compound; symmetry; theory; reflectance (λ = 450 nm) [%]; reflectance (λ = 550 nm) [%]; reflectance (λ = 633 nm) [%]; reflectance (λ = 650 nm) [%]
YPd2Al4; No. 62; r2SCAN; 45; 47; 55; 56
MgPd4Sn5; No. 12; r2SCAN; 59; 65; 65; 65
Zr8Cu3Ag; P4/mmm; r2SCAN; 63; 57; 56; 57
Ti7TaC8; No. 225; r2SCAN; 46; 45; 46; 46
LaCo2Ga9; No. 191; r2SCAN; 54; 62; 62; 62
YCuAs2; No. 129; r2SCAN; 41; 41; 48; 48
Ru2Si; No. 12; r2SCAN; 62; 59; 59; 58
Zr3TiRh2; No. 99; r2SCAN; 55; 59; 61; 61